Relaxed structures from a DFT study of HCHO adsorbed on Rh(111) precovered with 6.0 Cl per nm²

They can include metastable forms and reference structures, such as a clean host or a free molecule. Learned potentials proposed many of the starting structures, and made any amorphous part.

A slab (CCl6H2ORh64), relaxed in rev-vdW-DF2 with the first 32 atoms held:
74
Lattice="10.7803 0 0 -5.3901 9.336 0 0 0 25" pbc="T T F"
Rh 0 1.556 6
Rh 2.695 1.556 6
Rh 5.39 1.556 6
Rh 8.085 1.556 6
Rh -1.347 3.89 6
Rh 1.347 3.89 6
Rh 4.043 3.89 6
Rh 6.738 3.89 6
Rh -2.695 6.224 6
Rh 0 6.224 6
Rh 2.695 6.224 6
Rh 5.39 6.224 6
Rh -4.043 8.558 6
Rh -1.348 8.558 6
Rh 1.348 8.558 6
Rh 4.043 8.558 6
Rh 1.347 0.778 8.2
Rh 4.043 0.778 8.2
Rh 6.738 0.778 8.2
Rh 9.433 0.778 8.2
Rh 0 3.112 8.2
Rh 2.695 3.112 8.2
Rh 5.39 3.112 8.2
Rh 8.085 3.112 8.2
Rh -1.347 5.446 8.2
Rh 1.347 5.446 8.2
Rh 4.043 5.446 8.2
Rh 6.738 5.446 8.2
Rh -2.695 7.78 8.2
Rh 0 7.78 8.2
Rh 2.695 7.78 8.2
Rh 5.39 7.78 8.2
Rh -0.003 0.009 10.42
Rh 8.083 0.01 10.424
Rh -1.345 2.332 10.364
Rh 1.352 2.33 10.369
Rh 6.724 2.326 10.37
Rh 4.037 2.352 10.367
Rh -2.689 4.683 10.373
Rh -0.018 4.674 10.406
Rh 2.678 4.665 10.372
Rh 5.399 4.666 10.364
Rh -1.35 7.016 10.387
Rh 1.36 6.995 10.371
Rh 4.038 7.013 10.368
Rh 6.715 7.004 10.371
Rh -2.699 9.335 10.357
Rh 0.001 9.332 10.357
Rh 2.694 1.569 12.52
Rh 5.4 1.569 12.532
Rh -1.356 3.934 12.533
Rh 4.043 3.882 12.524
Rh 6.721 3.893 12.518
Rh 2.683 6.219 12.52
Rh 5.391 6.226 12.518
Rh -1.349 8.563 12.504
Rh 8.068 1.543 12.55
Rh 0.029 1.552 12.56
Rh 1.338 3.876 12.557
Rh -2.71 6.231 12.563
Rh 0.01 6.222 12.57
Rh -4.062 8.542 12.56
Rh 1.359 8.54 12.561
Rh 4.033 8.6 12.616
Cl 4.077 0.935 14.425
Cl 7.969 3.125 14.427
Cl 4.034 5.367 14.419
Cl -3.377 7.359 14.55
Cl 0.675 2.742 14.566
Cl 0.683 7.353 14.577
O 4.126 8.532 14.736
H 7.871 0.269 15.304
C 3.37 9.011 15.581
H 3.601 8.843 16.649

A slab (CCl6H2ORh64), relaxed in rev-vdW-DF2 with the first 32 atoms held:
74
Lattice="10.7803 0 0 -5.3901 9.336 0 0 0 25" pbc="T T F"
Rh 0 1.556 6
Rh 2.695 1.556 6
Rh 5.39 1.556 6
Rh 8.085 1.556 6
Rh -1.347 3.89 6
Rh 1.347 3.89 6
Rh 4.043 3.89 6
Rh 6.738 3.89 6
Rh -2.695 6.224 6
Rh 0 6.224 6
Rh 2.695 6.224 6
Rh 5.39 6.224 6
Rh -4.043 8.558 6
Rh -1.348 8.558 6
Rh 1.348 8.558 6
Rh 4.043 8.558 6
Rh 1.347 0.778 8.2
Rh 4.043 0.778 8.2
Rh 6.738 0.778 8.2
Rh 9.433 0.778 8.2
Rh 0 3.112 8.2
Rh 2.695 3.112 8.2
Rh 5.39 3.112 8.2
Rh 8.085 3.112 8.2
Rh -1.347 5.446 8.2
Rh 1.347 5.446 8.2
Rh 4.043 5.446 8.2
Rh 6.738 5.446 8.2
Rh -2.695 7.78 8.2
Rh 0 7.78 8.2
Rh 2.695 7.78 8.2
Rh 5.39 7.78 8.2
Rh -0.002 0.01 10.388
Rh 5.392 0.019 10.37
Rh 8.092 0.009 10.411
Rh -1.332 2.343 10.39
Rh 1.337 2.341 10.384
Rh 4.028 2.327 10.374
Rh 6.755 2.331 10.38
Rh -0.004 4.667 10.356
Rh 2.701 4.652 10.37
Rh 5.385 4.68 10.371
Rh 8.063 4.668 10.368
Rh -4.042 7.018 10.406
Rh -1.341 6.998 10.385
Rh 1.347 7.007 10.355
Rh 4.03 7.005 10.372
Rh -2.696 9.329 10.376
Rh 2.666 1.556 12.547
Rh 5.382 1.55 12.526
Rh -1.385 3.914 12.544
Rh 1.335 3.858 12.537
Rh 4.023 3.881 12.53
Rh 6.728 3.909 12.523
Rh 0.003 6.219 12.505
Rh 2.699 6.207 12.521
Rh 8.102 1.532 12.572
Rh -2.711 6.225 12.561
Rh 5.373 6.236 12.555
Rh 4.018 8.523 12.553
Rh -3.998 8.567 12.564
Rh -1.329 8.562 12.551
Rh 1.339 8.577 12.553
Rh -0.062 1.581 12.654
Cl 5.326 3.13 14.406
Cl 1.456 5.32 14.425
O 8.477 1.581 14.515
Cl -2.102 5.085 14.544
Cl 0.051 8.549 14.542
Cl 2.097 0.461 14.57
C 9.819 1.628 14.614
Cl 4.728 7.362 14.55
H -0.564 2.578 15.022
H 10.267 0.728 15.07

A slab (CCl6H2ORh64), relaxed in rev-vdW-DF2 with the first 32 atoms held:
74
Lattice="10.7803 0 0 -5.3901 9.336 0 0 0 25" pbc="T T F"
Rh 0 1.556 6
Rh 2.695 1.556 6
Rh 5.39 1.556 6
Rh 8.085 1.556 6
Rh -1.347 3.89 6
Rh 1.347 3.89 6
Rh 4.043 3.89 6
Rh 6.738 3.89 6
Rh -2.695 6.224 6
Rh 0 6.224 6
Rh 2.695 6.224 6
Rh 5.39 6.224 6
Rh -4.043 8.558 6
Rh -1.348 8.558 6
Rh 1.348 8.558 6
Rh 4.043 8.558 6
Rh 1.347 0.778 8.2
Rh 4.043 0.778 8.2
Rh 6.738 0.778 8.2
Rh 9.433 0.778 8.2
Rh 0 3.112 8.2
Rh 2.695 3.112 8.2
Rh 5.39 3.112 8.2
Rh 8.085 3.112 8.2
Rh -1.347 5.446 8.2
Rh 1.347 5.446 8.2
Rh 4.043 5.446 8.2
Rh 6.738 5.446 8.2
Rh -2.695 7.78 8.2
Rh 0 7.78 8.2
Rh 2.695 7.78 8.2
Rh 5.39 7.78 8.2
Rh 2.692 0.018 10.365
Rh 1.336 2.333 10.365
Rh 4.056 2.332 10.371
Rh 6.752 2.339 10.402
Rh 9.422 2.349 10.377
Rh -2.699 4.683 10.382
Rh 0.016 4.666 10.372
Rh 2.695 4.683 10.374
Rh 5.372 4.663 10.373
Rh -1.347 6.999 10.358
Rh 1.343 7.008 10.425
Rh 4.042 7.012 10.414
Rh 6.734 7 10.358
Rh -5.384 9.331 10.366
Rh -0.011 9.328 10.373
Rh 2.688 9.332 10.364
Rh 2.687 1.549 12.521
Rh 0.013 1.564 12.526
Rh 8.089 1.597 12.534
Rh 1.346 3.892 12.522
Rh 4.052 3.886 12.523
Rh -2.707 6.23 12.503
Rh 4.057 8.544 12.537
Rh -4.057 8.574 12.527
Rh -1.355 8.571 12.524
Rh 5.395 1.541 12.552
Rh -1.341 3.895 12.551
Rh 6.722 3.884 12.573
Rh 0.014 6.203 12.565
Rh 5.375 6.213 12.559
Rh 2.693 6.261 12.618
Rh 1.312 8.553 12.571
Cl 9.531 0.776 14.417
Cl 2.668 3.038 14.439
Cl -2.756 7.996 14.435
Cl 6.035 0.407 14.564
Cl 6.041 5.019 14.556
Cl -0.82 5.073 14.562
O 2.945 6.449 14.716
H 1.458 5.36 15.602
C 2.357 5.993 15.696
H 2.746 6.243 16.701

A slab (CCl6H2ORh64), relaxed in rev-vdW-DF2 with the first 32 atoms held:
74
Lattice="10.7803 0 0 -5.3901 9.336 0 0 0 25" pbc="T T F"
Rh 0 1.556 6
Rh 2.695 1.556 6
Rh 5.39 1.556 6
Rh 8.085 1.556 6
Rh -1.347 3.89 6
Rh 1.347 3.89 6
Rh 4.043 3.89 6
Rh 6.738 3.89 6
Rh -2.695 6.224 6
Rh 0 6.224 6
Rh 2.695 6.224 6
Rh 5.39 6.224 6
Rh -4.043 8.558 6
Rh -1.348 8.558 6
Rh 1.348 8.558 6
Rh 4.043 8.558 6
Rh 1.347 0.778 8.2
Rh 4.043 0.778 8.2
Rh 6.738 0.778 8.2
Rh 9.433 0.778 8.2
Rh 0 3.112 8.2
Rh 2.695 3.112 8.2
Rh 5.39 3.112 8.2
Rh 8.085 3.112 8.2
Rh -1.347 5.446 8.2
Rh 1.347 5.446 8.2
Rh 4.043 5.446 8.2
Rh 6.738 5.446 8.2
Rh -2.695 7.78 8.2
Rh 0 7.78 8.2
Rh 2.695 7.78 8.2
Rh 5.39 7.78 8.2
Rh 5.385 0.013 10.411
Rh 8.082 0.005 10.361
Rh 1.345 2.316 10.379
Rh 4.04 2.326 10.371
Rh 6.738 2.333 10.379
Rh -1.347 2.351 10.371
Rh 0.016 4.661 10.377
Rh 2.704 4.674 10.368
Rh 5.366 4.663 10.414
Rh 8.073 4.668 10.379
Rh -4.029 6.995 10.376
Rh -1.355 7.018 10.372
Rh 1.322 7.005 10.368
Rh 4.044 7.009 10.359
Rh -2.701 9.33 10.391
Rh 5.39 9.33 10.386
Rh 8.105 1.58 12.549
Rh -1.328 3.889 12.519
Rh 6.723 3.895 12.547
Rh -2.701 6.231 12.53
Rh 0.003 6.237 12.526
Rh 2.683 6.234 12.521
Rh 1.319 8.572 12.543
Rh 4.042 8.561 12.507
Rh -0.005 1.576 12.556
Rh 2.665 1.56 12.597
Rh 5.418 1.56 12.566
Rh 1.376 3.915 12.551
Rh 3.99 3.947 12.579
Rh 5.414 6.232 12.564
Rh -4.033 8.568 12.564
Rh -1.346 8.608 12.583
O 2.572 3.709 14.258
Cl -1.296 5.399 14.399
Cl 2.563 7.675 14.41
Cl 9.478 1.524 14.547
C 2.556 2.357 14.528
Cl 5.919 2.918 14.537
Cl 6.123 7.372 14.543
Cl -1.092 8.777 14.854
H 1.62 2.031 15.008
H 3.469 2.005 15.032
